Simulation summary

| compound | space group | case | method | remark | highest zone-center phonon frequency [cm⁻¹] |
|---|---|---|---|---|---|
| Ba2SrP2O6 | No. 12 | in the Ba2SrB2O6 lattice | SevenNet-0 (machine-learned potential) | without LO-TO splitting | 1017 |
| CuAlTe2 | I-42d | -1.6% biaxial strain in the (001) plane | PBEsol+D3 | without LO-TO splitting | 344 |
| Al4PAs2Sb | No. 115 | in the Ga4PAs2Sb lattice | DFT-r2SCAN | without LO-TO splitting | 423 |
| Zn5InTe | P4/mmm | - | DFT-PBEsol | without LO-TO splitting | 162 |